{"formula": "an antiparallel bilayer of CdI2-type ZnBr2 on HfSe2 in AbC CbA stacking", "case": "sites lettered from the bottom, anions in capitals, strained to a common lattice", "xc": "r2SCAN+rVV10", "remark": "not checked against measurements", "energy relative to AbC AcB stacking [meV per unit cell]": 64.11, "interlayer spacing between the facing atomic planes [Å]": 3.808, "electrostatic potential step (vacuum above minus below) [mV]": 83.5}
{"formula": "an antiparallel bilayer of CdCl2 on HfSe2 in AbC BaC stacking", "case": "sites lettered from the bottom, anions in capitals, strained to a common lattice", "xc": "RPA@PBEsol on r2SCAN+rVV10 geometries", "remark": "not checked against measurements; sensitive to the layer spacing, which this method didn't relax", "energy relative to AbC AcB stacking [meV per unit cell]": 6.03}
{"formula": "ZrSSe (S-Zr-Se from the bottom) on SnSe2 bilayer in AbC CbA stacking", "case": "sites lettered from the bottom, anions in capitals, strained to a common lattice", "xc": "r2SCAN+rVV10", "remark": "not checked against measurements", "energy relative to AbC AcB stacking [meV per unit cell]": 63.36, "interlayer spacing between the facing atomic planes [Å]": 3.694, "electrostatic potential step (vacuum above minus below) [mV]": -147.5}
{"formula": "SnSSe stacked AbC BaC on a ZrS2 layer, its Se side down and S side up (Se-Sn-S)", "case": "sites lettered from the bottom, anions in capitals, strained to a common lattice", "xc": "HSE06-D3(BJ) on r2SCAN+rVV10 geometries", "remark": "not checked against measurements; sensitive to the layer spacing, which this method didn't relax", "energy relative to AbC AcB stacking [meV per unit cell]": 20.34}
{"formula": "HfSSe (S-Hf-Se from the top) on SnS2 halfway between AbC AcB and AbC BaC stacking", "case": "sites lettered from the bottom, anions in capitals, strained to a common lattice", "xc": "r2SCAN+rVV10", "remark": "not checked against measurements", "energy relative to AbC AcB stacking [meV per unit cell]": 10.36, "interlayer spacing between the facing atomic planes [Å]": 3.238, "electrostatic potential step (vacuum above minus below) [mV]": 43.3}
{"formula": "antiparallel bilayer of MgBr2 on ZrSe2 with its upper layer shifted 7/12 of the cell's long diagonal from AbC CbA stacking", "case": "sites lettered from the bottom, anions in capitals, strained to a common lattice, AbC AcB is at 1/3", "xc": "r2SCAN+rVV10", "remark": "not checked against measurements", "energy relative to AbC AcB stacking [meV per unit cell]": 13.07, "interlayer spacing between the facing atomic planes [Å]": 3.332, "electrostatic potential step (vacuum above minus below) [mV]": 88.0}
{"formula": "an antiparallel bilayer of CdI2-type PbCl2 midway between AbC AcB and AbC BaC stacking", "case": "sites lettered from the bottom, anions in capitals", "xc": "rev-vdW-DF2", "remark": "not checked against measurements", "energy relative to AbC AcB stacking [meV per unit cell]": 25.95, "interlayer spacing between the facing atomic planes [Å]": 2.907}
{"formula": "SnSSe monolayer (Se-Sn-S from the bottom) on SnS2, the upper layer displaced by 5/12 of the long diagonal of the cell relative to AbC CbA stacking", "case": "sites lettered from the bottom, anions in capitals, strained to a common lattice, AbC AcB is at 1/3", "xc": "r2SCAN+rVV10", "remark": "not checked against measurements", "energy relative to AbC AcB stacking [meV per unit cell]": 9.63, "interlayer spacing between the facing atomic planes [Å]": 3.197, "electrostatic potential step (vacuum above minus below) [mV]": -256.3}
{"formula": "a bilayer of BiTeBr (Br-Bi-Te from the bottom) on BiTeBr (Te-Bi-Br from the bottom) in AbC CbA stacking", "case": "sites lettered from the bottom, anions in capitals", "xc": "r2SCAN+rVV10", "remark": "not checked against measurements", "energy relative to AbC AcB stacking [meV per unit cell]": 76.88, "interlayer spacing between the facing atomic planes [Å]": 3.774}
{"formula": "PtSSe (S-Pt-Se from the bottom) on HfS2 bilayer in AbC CbA stacking", "case": "sites lettered from the bottom, anions in capitals, strained to a common lattice", "xc": "LDA", "remark": "not checked against measurements", "energy relative to AbC AcB stacking [meV per unit cell]": 71.62, "interlayer spacing between the facing atomic planes [Å]": 3.442, "electrostatic potential step (vacuum above minus below) [mV]": 851.2}
{"formula": "an antiparallel bilayer of MgCl2 on ZrS2 in AbC BaC stacking", "case": "sites lettered from the bottom, anions in capitals, strained to a common lattice", "xc": "rev-vdW-DF2", "remark": "not checked against measurements", "energy relative to AbC AcB stacking [meV per unit cell]": 8.25, "interlayer spacing between the facing atomic planes [Å]": 3.103, "electrostatic potential step (vacuum above minus below) [mV]": 80.1, "interlayer shear mode of rigid layers [cm-1]": 16.4, "interlayer breathing mode of rigid layers [cm-1]": 40.8}
{"formula": "PtSSe stacked AbC BaC on a PtSe2 layer, its S side down and Se side up (S-Pt-Se)", "case": "sites lettered from the bottom, anions in capitals, strained to a common lattice", "xc": "LDA", "remark": "not checked against measurements", "energy relative to AbC AcB stacking [meV per unit cell]": -17.47, "interlayer spacing between the facing atomic planes [Å]": 2.560, "electrostatic potential step (vacuum above minus below) [mV]": 298.4, "interlayer shear mode of rigid layers [cm-1]": 22.0, "interlayer breathing mode of rigid layers [cm-1]": 33.8}
{"formula": "PtSSe (S-Pt-Se from the top) on ZrS2 halfway between AbC AcB and AbC BaC stacking", "case": "sites lettered from the bottom, anions in capitals, strained to a common lattice", "xc": "rev-vdW-DF2", "remark": "not checked against measurements; sensitive to the choice of valence shells", "energy relative to AbC AcB stacking [meV per unit cell]": 22.48, "interlayer spacing between the facing atomic planes [Å]": 3.112}
{"formula": "a bilayer of SnSSe (S-Sn-Se from the bottom) on PtSe2 in AbC BaC stacking", "case": "sites lettered from the bottom, anions in capitals, strained to a common lattice", "xc": "r2SCAN+rVV10", "remark": "not checked against measurements", "energy relative to AbC AcB stacking [meV per unit cell]": -10.85, "interlayer spacing between the facing atomic planes [Å]": 3.040, "electrostatic potential step (vacuum above minus below) [mV]": 244.5, "interlayer shear mode of rigid layers [cm-1]": 16.0, "interlayer breathing mode of rigid layers [cm-1]": 27.2, "electron transfer from the lower layer to the upper [×10¹² cm⁻²]": 2.74}
{"formula": "SnSSe (S-Sn-Se from the bottom) on SnSe2 bilayer in AbC CbA stacking", "case": "sites lettered from the bottom, anions in capitals, strained to a common lattice", "xc": "HSE06-D3(BJ) on r2SCAN+rVV10 geometries", "remark": "not checked against measurements; sensitive to the layer spacing, which this method didn't relax", "energy relative to AbC AcB stacking [meV per unit cell]": 129.74}
{"formula": "bilayer of BiTeI (I-Bi-Te from the bottom) on BiTeI (Te-Bi-I from the bottom) in AbC CbA stacking", "case": "sites lettered from the bottom, anions in capitals", "xc": "optB86b-vdW", "remark": "not checked against measurements; sensitive to the choice of valence shells", "energy relative to AbC AcB stacking [meV per unit cell]": 82.30, "interlayer spacing between the facing atomic planes [Å]": 3.978}